Computed values

[DFT (LDA)] BiSeBr in P3m1, sheet, 2 layers: electron effective mass = 0.26 m₀
[DFT-HSE06] Sr2Pb4TeSe5 in #5 (remark: doubtful): electron effective mass = 0.22 m₀
[DFT-r2SCAN] Sr3STeSe in P2/m (remark: doubtful): electron effective mass = 0.38 m₀
[r2SCAN+D4] Zn2SeTe in #8: electron effective mass = 0.11 m₀
[DFT-r2SCAN] Na3LiMn2Br4Cl4 in Pm (remark: doubtful): electron effective mass = 2.06 m₀
[DFT-r2SCAN] Cs4BeP2 in #166: electron effective mass = 0.38 m₀
[DFT-r2SCAN] Zn2As2O7 in P-1: electron effective mass = 0.32 m₀
[DFT-HSE06] Cd3ZnSTeSe2 in #38: electron effective mass = 0.12 m₀
[DFT-PBEsol] CdNbVO6 in Amm2 (remark: doubtful): electron effective mass = 2.13 m₀
[SOGGA] Mg2AgGaSe4 in I-42m: electron effective mass = 0.13 m₀
[DFT-r2SCAN] Mg2ZnCd2HgTe6 in #8: electron effective mass = 0.13 m₀
[DFT-r2SCAN] Cd4ZnS3Se2 in #8: electron effective mass = 0.13 m₀
[DFT-r2SCAN] NaLi2Lu3Rh3Sb3 in #44 (remark: doubtful: two programs disagree under PBEsol): electron effective mass = 0.32 m₀
[DFT-r2SCAN] Ba4SSe3 in #166: electron effective mass = 0.43 m₀
[rVV10] NaH3O2 in #61, ultrathin sheet, 1L: electron effective mass = 0.64 m₀
[TM] SrCaLa2Ag2Te6 in #6: electron effective mass = 0.39 m₀